When gaseous HfCp2F (name: bis(cyclopentadienyl)fluorohafnium) is calculated with G0W0@ωB97X-D3(BJ)//ωB97X-D3(BJ) (remark: not checked against measurements), the binding energy of occupied level 13, counted from the highest, with levels of like energy grouped is 14.1 eV, the binding energy of occupied level 14, counted from the highest, with levels of like energy grouped is 17.6 eV, the binding energy of occupied level 15, counted from the highest, with levels of like energy grouped is 18.1 eV, the binding energy of occupied level 16, counted from the highest, with levels of like energy grouped is 22.6 eV, the binding energy of occupied level 17, counted from the highest, with levels of like energy grouped is 27.0 eV and the binding energy of occupied level 18, counted from the highest, with levels of like energy grouped is 33.5 eV.
When the etch step (*Ge)(*GeF)GeF2 + Cl2(g) → (*Ge)GeClF2 + *GeClF (Cl2 breaking the Ge-Ge chain bond; once the site has reacted with 1 F2) on Ge(110), with one F on each top Ge atom (1.36 nm² cell) is calculated with RPBE//r2SCAN+rVV10 (remark: not checked against measurements), the reaction energy with the separated reactants as the zero of energy is -1.29 eV.
We ran RPBE on r2SCAN geometries on a manganese substitutional on nickel (MnNi) in trinickel silicide (Pm-3m) (remark: not checked against measurements) and found that its Mn impurity formation energy, referenced to bulk Mn and bulk Ni is 0.28 eV.
We ran r2SCAN+rVV10 on Cs adatom on a freestanding 2H-MoS2 monolayer (remark: depends on the cell's size; not checked against measurements) and found that its binding energy of the free neutral atom to the sheet (positive if bound) is 2.30 eV.
When an osmium substitutional on titanium (OsTi) in antiferrodistortive strontium titanate (charge 0, spin 1, about C1 symmetry, nucleus: Ti with 6 O at 1.89 to 2.02 Å, 3.94 Å from the atom with the most spin) is calculated with PBEsol on HSE06 geometries (remark: not checked against measurements; some of the distortion may be the host's own), the C_Q(⁴⁷Ti) is 9.99 MHz.
We ran r2SCAN on the complex formed by a silicon substitutional on aluminum and an yttrium substitutional on aluminum (SiAl–YAl) in wurtzite aluminum nitride (P63mc) (lowest-energy configuration for each charge state) (remark: not checked against measurements) and found that its minimum principal component of the elastic dipole tensor, charge state +1, Fermi level at the valence band maximum (positive for expansion) is 9.1 eV, its middle eigenvalue of the elastic dipole tensor, charge state +1, E_F at the valence band maximum (positive for lattice expansion) is 12.6 eV and its highest principal component of the elastic dipole tensor, P_max (charge state +1, Fermi level at the valence band maximum, positive for expansion of the host) is 14.3 eV.
We ran RPBE//r2SCAN+rVV10 on the reaction C (second layer) + Si (top layer) → C (top layer) + Si (second layer) (direct exchange between the top two layers; the two bonded atoms swap places directly, with no adatom or vacancy to help) on bare Si(001)-(2×1) surface, biaxial strain +1.5% (surface supercell of 2.44 nm²) (remark: not checked against measurements; the reference surface relaxed to a lower form) and found that its reaction energy is -0.45 eV.
We ran harmonic transition-state theory on optB88-vdW//rev-vdW-DF2 on CH3CHCH3* → CH3CHCH2* + H* on Al/Cu-terminated θ-CuAl2(101) (remark: the same calculation in rev-vdW-DF2 missed its lab check on barriers) and found that its log10 of the forward rate coefficient in s⁻¹ at 200 °C is -1.1, its log10 of the forward rate coefficient in s⁻¹ at 300 °C is 1.3, its log10 of the forward rate coefficient in s⁻¹ at 400 °C is 3.1 and its log10 of the backward rate constant in site⁻¹ s⁻¹ at 300 °C and unit coverages is 6.5.
When the complex formed by a zirconium substitutional on yttrium and interstitial oxygen (Zr_Y–O_i) in C-type yttrium oxide (charge 0, spin 1/2, on the Y site with 6 O at a mean 2.28 Å, about C1 symmetry, nucleus: Zr with 7 O at 2.12 to 2.25 Å, part of the defect, 2.12 Å from the atom with the most spin) is calculated with r2SCAN on HSE06 geometries (remark: this charge is never the stable one; the sign means little, as η is near 1), the quadrupole interaction constant eQV_zz/h for zirconium-91 is -18.0 MHz.
When Ag on Zr's site in monoclinic ZrO2 (P21/c) (net spin 0 μB at charge -1 and 1 μB at charge -2) is calculated with r2SCAN (remark: the host also self-traps holes; such energies were too low in their lab check), the E_em for hole capture at q = -2 (vertical, if radiative) is 0.59 eV and the vertical optical transition energy for hole ionization at q = -1 is 2.61 eV.
We ran r2SCAN + a Boltzmann size-effect model on CaAu2 (Imma) ((111) single crystal, transport along [1-10], fully diffuse surface scattering (p = 0)) (remark: not checked against measurements; its bulk resistivity comes from a calculation that missed its lab check) and found that its 295 K resistivity of a square nanowire, 5 nm × 5 nm cross-section is 58.4 uOhm cm, its 295 K resistivity of a square nanowire, 10 nm × 10 nm cross-section is 36.4 uOhm cm and its 295 K resistivity of a square nanowire, 20 nm × 20 nm cross-section is 25.3 uOhm cm.
When an O dangling bond (backed by two Hf) near the interface of amorphous HfO2 on monolayer MoS2 (1.5 Å into the amorphous HfO2 from interface 2, total charge 0, reaction: O-H + H′2 → O-H′ + HH′) is calculated with HSE06+D3(BJ) (remark: one path at one site in one model; may include a change elsewhere in the stack; not checked against measurements), the activation energy of the forward reaction is 1.92 eV, the reverse reaction barrier is 1.64 eV and the energy of reaction (final minus initial state) is 0.28 eV.
We ran r2SCAN on diffusion of the F_N-V_N complex in boron nitride (F-43m) (path: the lowest for long-range travel, charge +3) (remark: the pair may not be bound; not checked against measurements) and found that its barrier height for migration is 6.01 eV.
We ran G0W0 from r2SCAN + r2SCAN+rVV10 relaxation energies on interstitial Pd in orthorhombic Sb2Se3 (Pnma) (remark: a lower state may be missing; less sure for a partly filled d or f shell; not converged with the cell's size; not checked against measurements) and found that its E(+2/0) - E_VBM is 0.56 eV.
We ran LAK on r2SCAN geometries on an O atom (bonded to 3 In and 1 Ga; to 4 In and 1 Ga without the defect; 3.05 Å from the defect) at interstitial H (charge +1; as a hydroxyl; nearest metals Zn at 2.3 Å, Ga at 2.5 Å, In at 2.6 Å, In at 3.4 Å and In at 3.4 Å) in a-In–Ga–Zn–O with cation ratio In:Ga:Zn = 4:1:1 (remark: such values missed their lab check; a learned potential made the glass; includes a lasting rearrangement of the glass) and found that its C_Q (e²qQ/h) of ¹⁷O is 2.51 MHz.
We ran r2SCAN molecular dynamics on one impact of a neutral 35 eV Ar atom on amorphous Al2O3 with fluorine, reconstructed (incident along the normal, aimed at a point 0.1 Å from the middle of the widest gap between the top atoms, trajectory axis 0.39 Å from Al sitting 1.4 Å below the top and 1.55 Å from O sitting 0.9 Å below the top, slab temperature 0 K) (remark: one trajectory, not a mean; a learned potential made the glass) and found that its max. Ar depth relative to the highest host atom (positive below, negative above) is 0.34 Å, its minimum over time of the distance from the projectile to the nearest Al atom is 1.44 Å, its minimum over time of the distance from the projectile to the nearest F atom is 2.29 Å, its minimum over time of the distance from the projectile to the nearest O atom is 1.91 Å, its highest single-atom aluminum recoil energy in the target is 13.02 eV and its highest single-atom oxygen recoil energy in the target is 12.37 eV.
We ran r2SCAN on an ordinary near-interfacial Si–Si bond in a SiO2-on-Si0.75Ge0.25(001) stack (Si0.75Ge0.25 strained to a_∥ = a_Si) (Si0.75Ge0.25 side of interface 1, d = 1.5 Å, NN = 1 O + 3 Si) (remark: one site in one model; shallow levels aren't counted) and found that its thermodynamically stable charge state for all Fermi levels in the Si0.75Ge0.25 gap is 0.00 e.
When one impact of a neutral 25 eV H atom on 1L-WSe2 (incidence along the surface normal, lateral distance 0.51 Å to an Se at the top and 1.48 Å to a W 1.7 Å below the top, slab temperature 0 K) is calculated with r2SCAN molecular dynamics (remark: not checked against measurements; the pseudopotentials make the closest collision's repulsion too low; one trajectory, not a mean), the kinetic energy retained by the reflected hydrogen is 23.28 eV, the fraction of incident energy retained by the reflected H is 93.1 %, the H reflection angle (from the surface normal) is 57 ° and the scattering angle of reflected H relative to the incident direction is 123 °.
When a Si monovacancy near the interface between Si3N4 and Si(001) (Δz = 5.4 Å into Si from interface 1, site with coordination 4 (all Si)) is calculated with HSE06 (remark: one site in one model; one charge is only metastable; this method missed its lab check), the vertical CTL (+2 → +1) referenced to the Si VBM is 0.04 eV, the energy gained by relaxing the defect in charge state +1 from the geometry of charge state +2 is 0.16 eV, the vertical CTL (+1 → +2) referenced to the Si VBM is -0.30 eV, the energy gained by relaxing the defect in charge state +2 from the geometry of charge state +1 is 0.17 eV and the mass-weighted distortion ΔQ (+2/+1) is 2.4 amu^½ Å.
When the band of the Si-O stretch of OH bonded to Si (mixed with the motion of the slab's own bonds; bend of OH bonded to Si; the higher in wavenumber of 2 such; 3 modes per cell) at the reacting site before the step O-SiMe3* + [AlMe2(OiPr)]2 → O-Al2Me3(OiPr)2* + SiMe4 (earlier: SiMe3(NMe2) binds at O-H and loses NMe2 as HNMe2) on α-cristobalite SiO2(101) slab bearing 4.9 single silanols (≡Si-OH) per square nanometer of surface (simulation cell of 1.6 nm²) is calculated with PBEsol, the d_avg of the bonds involved in the stretching mode is 1.637 Å.
We ran HSE06 on the complex formed by a gallium substitutional and an interstitial chromium atom (Ga_Si–Cr_i) in silicon-I (charge +1, spin 2, about Cs symmetry, nucleus: Si with 4 Si at 2.33 to 2.36 Å, 4.88 Å from the atom with the most spin) (remark: the isotropic part lacks core polarization) and found that its A_iso(²⁹Si) is -6.42 MHz and its anisotropic ²⁹Si hyperfine constant b (A∥ = a + 2b) is -0.69 MHz.
We ran r2SCAN+rVV10 on an S atom (bonded to H and C, and to Hf of the surface) of intact adsorbed EtSH on HfO2 (amorphous, 6.7 surface F per nm²) (coverage 0.84 × 10¹⁴ cm⁻²) (remark: one small patch, and a learned potential made the glass; the surface is metastable, as it has a lower form) and found that its S-H bond distance is 1.35 Å, its S-C bond distance is 1.84 Å, its adsorbate–surface S–Hf bond length is 2.78 Å and its height relative to the topmost heavy atom of the surface before adsorption is 0.0 Å.
When an H atom (neighbours Zn at 1.65 Å (which has 3 O), In at 1.88 Å (5 O); nearest O at 2.44 and 2.66 Å) at an O vacancy with one H 2.7 Å away (charge 0; as H on metal; the missing O was bonded to 1 In and 3 Zn; the metals nearest to the vacant site are Zn at 1.9 Å, Zn at 2.0 Å, In at 2.2 Å, Zn at 2.2 Å and Zn at 3.1 Å) in a-In–Ga–Zn–O with cation ratio In:Ga:Zn = 5:1:6 is calculated with r2SCAN (remark: a learned potential made the glass; it may ionize in a larger cell; this form is never the stable one in HSE06), the integrated s spin density within the atom's PAW sphere is 0.007 electrons.
When an O atom (bonded to 1 Zn at 1.98 Å, 1 Hf at 2.01 Å and 1 In at 2.11 Å; 6.5 Å from the defect's centre; 0.7 Å into the amorphous In3GaZn2O8 from the interface) at an O vacancy with added 2 H (charge +4; 0.3 Å into the amorphous In3GaZn2O8 from the interface) in a stack of a-HfO2 on a-In3GaZn2O8 is calculated with r2SCAN ΔSCF on HSE06 geometries (remark: atoms' shifts narrowly missed their lab check; one small model of the interface; includes a wider rearrangement of the stack; the passivant doesn't stay bonded at the defect), the O 1s CLS vs. mean BE inside defect-free a-In3GaZn2O8 is 0.43 eV.